Calculated properties

[ωB97M-V/SMD//B3LYP-D4] first intermediate in the aqueous cleavage of the Si-N bond of SiH(OH)2-NHSiH3 (a cluster model of silicon nitride) by HO2⁻ (keeping its O-O bond), 3 further explicit waters, etchant at 1 mol/L, associative path; at this point: adduct: Wiberg bond index of the Si–N bond to the leaving group = 0.70, IAO-derived charge of the silicon center = 1.57 e, partial charge on the leaving nitrogen from intrinsic atomic orbital analysis = -1.17 e
[HSE06 on r2SCAN geometries] amorphous phase of InGaZnO₄ (3 K/ps quench), O atom (bonded to 1 In and 2 Ga; 2.98 Å from the defect) at an O vacancy with one H 3.7 Å away (charge -1; as H on metal; the missing O was bonded to 1 In, 1 Ga and 2 Zn; the metals nearest to the vacant site are Ga at 1.2 Å, Ga at 1.7 Å, Ga at 2.8 Å, Zn at 3.0 Å and In at 3.3 Å) (remark: such values missed their lab check; a learned potential made the glass; it may ionize in a larger cell; metals trap two of the electrons, and in HSE06 such forms are almost never as stable as charge +1): ¹⁷O quadrupole coupling C_Q (eQV_zz/h) = 4.19 MHz
[rev-vdW-DF2//r2SCAN+rVV10] hydroxylated m-ZrO₂(-111) with 4.5 bridging OH per nm², reaction O-H* + MgCp2 → O-Mg(C5H5)* + CpH (first ligand exchange), cell area 1.33 nm² (remark: r2SCAN+rVV10 missed its lab check on barriers; a higher saddle may lie on the way): transition-state energy relative to the separated reactants = -0.94 eV, reverse barrier height measured from the adsorbed product state = 0.37 eV
[DFT-PBEsol] α-cristobalite SiO₂(101) surface with 4.9 single silanol groups per nm², band of the O-H stretch of weakly hydrogen-bonded OH bonded to Si (the lower in wavenumber of 2 such; 2 modes per cell) at the reacting site before the step O-H* + HfCp2Me2 → O-Hf(C5H5)2Me* + CH4, 1.6 nm² surface cell (remark: not checked against measurements): per-cell infrared absorption intensity for light polarized normal to the surface = 28 km/mol
[r2SCAN+rVV10] bare Ge(100) p(2×2) surface with tilted dimers, surface Ge atom (bonded to 4 Ge, and to Al of the adsorbate; 1.6 Å below the adsorbate-free surface's top heavy atom) beside intact adsorbed AlMe3, θ = 0.78 nm⁻² (remark: at best metastable, as a reacted form is lower): shortest Ge–Ge bond = 2.48 angstrom, length of the longest germanium–germanium bond = 2.60 angstrom, germanium–aluminum bond distance to the adsorbate = 2.69 angstrom
[HSE06 on r2SCAN+rVV10 geometries] bilayer of PtSSe (S-Pt-Se from the bottom) in AbC BaC stacking, registry given bottom first, anions in caps (remark: not checked against measurements): E_VBM relative to the top-surface vacuum level, at k = Γ + 0.23(K − Γ) = -5.367 eV, layer-projected weight of the valence band maximum (VBM) on layer 1 from the bottom = 55 %, layer-projected weight of the valence band maximum (VBM) on layer 2 from the bottom = 45 %, conduction band minimum (CBM) relative to the top-side vacuum level, at 0.50 of the way from Γ to M = -3.930 eV, fraction of the CBM probability density in layer 1 from the bottom = 20 %, fraction of the CBM probability density in layer 2 from the bottom = 80 %
[DFT-r2SCAN] GaP, point defect Cr_Ga, lowest formation energy configuration for each q (remark: not checked against measurements): acceptor ionization energy (-/0) = 0.94 eV, pressure coefficient of ε(0/-1) − E_V = 10 meV/GPa, ∂(E_CBM − ε(0/-1))/∂P = -29 meV/GPa [experiment: GaP (F-43m): defect level above the valence band 1.13 eV (for Cr, acceptor, neutral to singly ionized, substitutional metal site)]
[HISS] Ga_Si substitutional defect near the amorphous SiO₂–amorphous InGaZnO₄ interface, model 2, a-SiO₂ side, 5.7 Å from interface 1, site with 4 O nearest neighbors (remark: one site in one model; the same calculation in HSE06 missed its lab check): ε(0/-1) − E_VBM, a-InGaZnO₄ = 0.72 eV
[DD-PBE0 on r2SCAN+rVV10 geometries] perovskite BaZrO3 with 2 interstitial H and 1 Ba vacancy in 8 formula units, lowest arrangement found, stress-free, space group Pmm2 (remark: not checked against measurements): computed E_g = 5.20 eV
[HSE06 ΔSCF on r2SCAN geometries] amorphous multicomponent oxide with In, Ga and Zn cations in a mole ratio of 2:3:1, O atom (neighbours Ga at 1.85 Å (which has 5 O), Ga at 1.89 Å (5 O), Zn at 2.18 Å (4 O); 2.87 Å from the defect) at an O vacancy holding one H (charge -1; as H on metal; the missing O was bonded to 1 In, 1 Ga and 1 Zn; nearest metals In at 1.8 Å, Zn at 2.1 Å, Ga at 2.3 Å, In at 3.2 Å and In at 3.3 Å) (remark: not checked against measurements; a learned potential made the glass; it may ionize in a larger cell; metals trap two of the electrons, and in HSE06 such forms are almost never as stable as charge +1; includes a lasting rearrangement of the glass; without the cell's charged background, about 0.2 eV higher per unit of positive charge): oxygen 1s core-level binding energy minus its mean value in the film without defects = -0.32 eV
[DFT-r2SCAN] TiSi (Pnma), Rh migration by the vacancy mechanism, on Si's site, paired with a vacancy of Si, axes b < c < a, rich limits set by the pure elements or spontaneous vacancies, ignoring other compounds (remark: this method missed its lab check; an upper bound; diffusion in real samples may be far faster): Ti-rich activation energy for diffusion via equilibrium vacancies = 3.13 eV, Si-rich activation energy for diffusion via equilibrium vacancies = 4.74 eV
[ωB97M-V with measured sublimation enthalpies] reaction Rh(hfac)(CO)2(g) + 2 HCOOH(g) → Rh(s) + CF3CHO(g) + 7 CO(g) + 1/2 H2(g) + 3 HF(g), hfac: hexafluoroacetylacetonate (remark: this method missed its lab check): reaction enthalpy at 298 K = 2.71 eV
[DFT-r2SCAN] Mo (Im-3m), cleavage through a sheet of Bi on Mo sites in the (100) plane, Bi areal density 2.52 nm⁻², i.e. 1 per 4 in-plane primitive cells, uncharged cell, interlayer spacing 1.58 Å at the cut (remark: r2SCAN probably overstates the clean faces' magnetism): rigid decohesion energy at an opening of 0.25 Å = 0.374 J/m², rigid decohesion energy at an opening of 0.45 Å = 0.956 J/m², rigid decohesion energy at an opening of 0.65 Å = 1.623 J/m², rigid decohesion energy at an opening of 0.9 Å = 2.443 J/m², rigid decohesion energy at an opening of 1.4 Å = 3.803 J/m², rigid decohesion energy at an opening of 2.2 Å = 5.042 J/m²
[DFT-PBEsol] Li-Si codoped zincblende AlN with 4.17% and 8.33% of the cations replaced, respectively, fully relaxed Al₄₂Si₄Li₂N₄₈ supercell, one special quasi-random structure (remark: not checked against measurements): energy above the wurtzite phase = 70.7 meV per formula unit
[DFT-HSE06] α-Al2O3 (R-3c), Hf on Al's site next to Si on Al's site, charge -1, spin 1/2, about C3 symmetry, nucleus: Al with 6 O at 1.85 to 1.98 Å, 4.69 Å from the atom with the most spin, mean of 3 alike (remark: this charge is never the stable one; the isotropic part lacks core polarization): ²⁷Al Fermi contact coupling A_iso = 7.87 MHz, ²⁷Al anisotropic hyperfine constant b (A∥ = a + 2b) = 0.47 MHz
[DFT-r2SCAN] amorphous Ga2O3, O atom (bonded to 3 Ga at 1.81 to 1.99 Å), defect-free, quenched sample 8 (remark: such values missed their lab check; a learned potential made the glass): ¹⁷O quadrupole coupling C_Q (eQV_zz/h) = 3.54 MHz, asymmetry η_Q of the quadrupole coupling tensor = 0.23
[DFT-r2SCAN] an extra Mo atom in amorphous SrTiO3, charge +4, mean over cells (remark: not checked against measurements; a learned potential made the glass; a saddle is unconfirmed; a lower path may be missing): E_m for migration 10 Å away from the lowest-energy site = 5.53 eV
[HSE06 on r2SCAN geometries] amorphous multicomponent oxide with In, Ga and Zn cations in a mole ratio of 2:1:3, O atom (bonded to 2 In and 1 Zn; 3.28 Å from the defect) at interstitial H (charge +1; as a hydroxyl; nearest metals In at 2.6 Å, Ga at 2.6 Å, In at 2.7 Å, In at 3.1 Å and In at 3.2 Å) (remark: such values missed their lab check; a learned potential made the glass; includes a lasting rearrangement of the glass): ¹⁷O quadrupole coupling C_Q (eQV_zz/h) = 5.10 MHz
[HISS] C_O + H near the interface of amorphous HfO₂ on amorphous InGaZnO₄, depth in a-InGaZnO₄ = 0.9 Å, relative to interface 1 (remark: one site in one model; includes a wider rearrangement of the stack; an unsure charge correction; not checked against measurements): dissociation energy for release of a free H atom, defect charge q = +4 in both initial and final states = 1.19 eV, dissociation energy for release of a free H atom, defect charge q = +3 in both initial and final states = 3.52 eV, energy required to remove the H atom to a free atom, with the Fermi level at the CBM of amorphous InGaZnO₄ = 2.08 eV
[r2SCAN molecular dynamics] Si2N2O, recoiling Si atom, sinoite structure, axes c < b < a, bonded to 3 N and 1 O, 200-atom cell at 0 K, kicked along [-0.25 0.69 1], 46° from pointing at a bonded neighbour, on a line that passes 0.5 Å from the O atom 3.3 Å ahead, one trajectory after a recoil of 46.9 eV: potential energy relative to the perfect crystal at 3.77 fs = 6.24 eV, potential energy relative to the perfect crystal at 5.06 fs = 8.68 eV, potential energy relative to the perfect crystal at 7.79 fs = 11.68 eV, potential energy relative to the perfect crystal at 10.75 fs = 16.69 eV, potential energy relative to the perfect crystal at 16.8 fs = 22.89 eV, potential energy relative to the perfect crystal at 25.04 fs = 22.46 eV
[PBEsol + harmonic transition-state theory on rescaled r2SCAN geometries and vibrations] added carbon atom in amorphous Ti₃₅Si₂₂N₄₃, average over structural realizations, tunnelling omitted (remark: not checked against measurements; a most stable site has a host atom moved to another place, and a lower one may have been missed; a site's energy may be too low, if the glass itself settled; a cell of the glass isn't fully settled; the settled glass's own saddles weren't calculated, which makes the barrier unsure; for H in metallic glasses such barriers are mostly above the measured ones; a learned potential made the glass; may be off by several orders of magnitude): log10 diff. coeff. (m²/s) at 25 °C = -49.2, log10 diff. coeff. (m²/s) at 100 °C = -40.7, log10 diff. coeff. (m²/s) at 400 °C = -25.4
[DFT-r2SCAN] amorphous In-Ga-O with In:Ga = 3:1, O atom (bonded to 4 In at 2.15 to 2.21 Å), quenched structure 5, no defects (remark: such values missed their lab check; a learned potential made the glass): ¹⁷O quadrupole coupling C_Q (eQV_zz/h) = -1.70 MHz, asymmetry η_Q of the quadrupole coupling tensor = 0.66
[DFT (LDA)] vacancy-compensated Sr-doped Pca2₁ Hf₀.₅Zr₀.₅O₂, Sr on 3.12% of cation sites and vacancies on 1.56% of O sites, (111) film with ε_xx = ε_yy = +2% in the film plane, one Zr₁₆Hf₁₅SrO₆₃ SQS supercell, homogeneous reversal, former spacer layers carrying the polarization afterwards and former polar layers acting as spacers (remark: not checked against measurements): end-point energy difference of the switching path (final minus initial) at fixed dopant arrangement = 12.7 meV per formula unit, P_s along c (ΔP/2) = 47.9 μC/cm²
[DD-RSH-CAM] Si, point defect Pt_Si (remark: not converged with the cell's size; unreliable, as a larger cell changes the relaxation energy greatly): E_rel (e⁻ capture at q = +1) = 0.22 eV
[one-shot HSE06 on r2SCAN+rVV10 orbitals and geometries] self-supporting (110) sphalerite-type GaN film (F-43m) containing 10 cation layers, orientation referred to a 4.5 Å × 4.5 Å × 4.5 Å cell, 2×2 periodic cell, after adsorption of 6 H₂O per 57 Å² on each face (remark: not checked against measurements): relative energy (bulk P63mc wurtzite plus free H₂O at 0 K set to zero) = -141.4 meV per cation, bulk energy of the source polymorph relative to wurtzite (P63mc) = 17.9 meV per cation
[HISS] fluorine incorporated in place of oxygen in an amorphous Ga-Zn-O network (Ga-to-Zn ratio of 1 to 1), where the host O had one 1.83 Å bond to Ga and three bonds to Zn of 1.97, 2.07 and 2.31 Å (remark: a learned potential made the glass; not checked against measurements; one site in one model): Fermi level, counted upwards from the conduction band minimum, at which the ion takes two electrons and parts into a neutral O vacancy and a distant ion (charge +1) = -0.31 eV
[r2SCAN+rVV10] planar-constrained layered hexagonal phase of AlN with 8.33% of the cations replaced by Si and 8.33% of the anions by C, fully relaxed Al₄₄Si₄C₄N₄₄ supercell, one special quasi-random structure (remark: not checked against measurements): lattice parameter a = 3.277 angstrom, unit-cell dimension along the c axis = 4.182 angstrom
[HISS] MgO (Fm-3m), Na on Mg's site, net spin 1 μB at charge 0 and 0 μB at charge -1 (remark: from an extrapolated curve; such barriers missed their lab check, and real ones can be far lower): classical hole trapping barrier from configuration-coordinate potential energy curves, defect charge -1 before capture = 0.06 eV, activation barrier for capture of a hole at charge -1, Marcus model = 0.07 eV
[binary-encounter-Bethe (BEB) theory on G0W0 levels//ωB97X-D3(BJ)] gaseous ZnCl(OAc), name: (acetato)chlorozinc (remark: not checked against measurements): electron-impact total ionization cross section (TICS) at 100 eV = 13.1 Å², electron-impact total ionization cross section (TICS) at 200 eV = 11.3 Å², electron-impact total ionization cross section (TICS) at 500 eV = 7.26 Å², electron-impact total ionization cross section (TICS) at 1000 eV = 4.61 Å²
[ωB97M-V//ωB97X-D3(BJ)] the gas-phase ligand exchange InH2Cl + SiH4 → InH3 + SiH3Cl (remark: not checked against measurements): activation enthalpy ΔH‡ at 298 K for the singlet pathway from isolated reactants = 77.4 kJ/mol
[LAK on r2SCAN geometries] amorphous In-Ga-Zn oxide (In:Ga:Zn = 2:1:2), O atom (bonded to 1 In and 3 Zn; 3.51 Å from the defect) at an O vacancy holding one H (charge +1; as H on metal; the missing O was bonded to 1 In, 1 Ga and 1 Zn; nearest metals Ga at 1.9 Å, Zn at 2.2 Å, Zn at 2.7 Å, In at 3.0 Å and Ga at 3.7 Å) (remark: such values missed their lab check; a learned potential made the glass): ¹⁷O quadrupole coupling C_Q (eQV_zz/h) = -2.10 MHz
[optB88-vdW//rev-vdW-DF2] the reaction Si3H8* → SiH3SiH2SiH2* + H* on Si-terminated tetragonal MoSi2(112) precovered with 4.0 PF3 per nm², 1.24 nm² cell (remark: the same calculation in rev-vdW-DF2 missed its lab check on clean surfaces' barriers; the surface itself rearranges; the layer rearranges into a lower form than its reference; an adsorbed state may be short-lived; the layer has a lower arrangement that the search missed; counts from the reactant's rearranged layer; the top may be too high, as its layer is in a higher form than the reactant's; the search may have missed a lower arrangement of the layer): E_a from the adsorbed reactant = 0.48 eV